DFT results

Al2O4Zn spinel [#227], +1.5% (001) biaxial strain by revPBE → CBM effective mass 0.33 m_0
BiLi2O4Sb [#51] by r²SCAN → V/N 13 Å^3/atom
C2GeSi [#156], +3.6% (11-20) biaxial strain by r²SCAN → lowest ω_opt(Γ) (< 0 if imaginary) 211.5 cm-1
Si2CGe [P3m1], +1% biaxial strain in the (0001) plane, other dimensions held by PBEsol → DOS within ~0.4 eV of EF 0.224 states/eV per atom, energy relative to the unstrained structure 1.667 meV/atom, avg. in-plane stress (+ = tension) 1.955 GPa
Cs2SeBr6 [Fm-3m], +2.4% uniaxial strain along [111] by PBEsol → cell parameter a 10.73 angstrom, density ρ 4.431 g/cm^3, mean NN distance 2.841 angstrom, shortest center-to-vertex distance in the Br coordination polyhedron 2.579 angstrom, largest Br–ligand distance in the first coordination shell 2.579 angstrom, avg. transverse strain εT -0.431 %
Li2HCl [R-3m], +2% uniaxial strain along [1-100] by MACE-MPA-0 (machine-learned potential) → V/N 13 Å^3/atom
wurtzite GeSi [#186], +2.4% (0001) biaxial strain by LDA → energy relative to the unstrained structure 15.22 meV/atom, avg. in-plane stress (+ = tension) 4.723 GPa
BeBrI [#46], -2.4% (001) biaxial strain by r2SCAN+D3(BJ) → cell parameter a 5.620 angstrom, b lattice parameter 5.806 angstrom, length of lattice vector c 11.11 angstrom, density ρ 3.955 g/cm^3, mean NN distance 2.259 angstrom, shortest center-to-vertex distance in the I coordination polyhedron 2.408 angstrom
CdZn4S4Se [R3m] by PET-OMat-S (machine-learned potential) → V/N 22 Å^3/atom
double perovskite Ba2ScNbO6 [Fm-3m] by PBE → E_form -3.1 eV atom⁻¹
PbSeSnTe [#160], under an applied pressure of 2 GPa by PBE → lowest ω_opt(Γ) (< 0 if imaginary) 34.01 cm-1
Mo2SSe7W2 [#6], +3% (001) biaxial strain by PBE+D3(BJ) → CBM effective mass 0.74 m_0
Ga6N5P [Cm], +4.5% biaxial strain in the (001) plane, other dimensions held by PBEsol → calculated bandgap energy 0.0 eV
Cd4SnS3Te2 [I4mm] by PBE → E_form -0.4 eV atom⁻¹
GePt2Si [#31], -1% (010) biaxial strain by PBEsol → DOS at the Fermi level 0.230 states/eV per atom, energy relative to the unstrained structure 2.206 meV/atom, avg. in-plane stress (+ = tension) -2.288 GPa
Hf2ZrS6 [C2/m], -0.5% biaxial strain in the (001) plane by HSE06@PBE → calculated bandgap energy 1.6 eV
GaMn3N [#221], NM calculation by LDA (remark: doubtful: it includes the strain energy of another functional's geometry) → energy relative to the FM-initialized state 68.87 meV per Mn atom
colquiriite-type CaCrF6Li, shear strain of +6.75% between the [1-100] and [0001] directions by PBEsol → mean NN distance 1.946 angstrom, shortest center-to-vertex distance in the Li coordination polyhedron 1.976 angstrom, largest Li–ligand distance in the first coordination shell 2.060 angstrom
Ge9Pb [#160] by MACE-MPA-0 (machine-learned potential) → bulk modulus K 63 GPa
AgAl3 [P4/mmm], -3% biaxial strain in the (001) plane by EAM (force field) (remark: without LO-TO splitting) → highest phonon wavenumber at q = 0 (without LO–TO splitting) 284 cm-1
Al2Ga2InSb5 [#44] by PBEsol → lowest ω_opt(Γ) (< 0 if imaginary) 37.99 cm-1
Hf3Zr3Al6C10 [P-3m1], -3% uniaxial strain along [0001], other dimensions held by PBEsol → mean NN distance 2.110 angstrom, shortest center-to-vertex distance in the Al coordination polyhedron 1.919 angstrom, largest Al–ligand distance in the first coordination shell 2.038 angstrom
KNbO3 [#38], uniaxial [100] strain of +1% by GW (G₀W₀@LDA) → calculated bandgap energy 3.6 eV
Cd3S2Se [#10], -1.6% (001) biaxial strain by PBEsol → cell parameter a 6.618 angstrom, b lattice parameter 3.811 angstrom, length of lattice vector c 9.657 angstrom, density ρ 6.550 g/cm^3, mean NN distance 2.703 angstrom, shortest center-to-vertex distance in the Cd coordination polyhedron 2.673 angstrom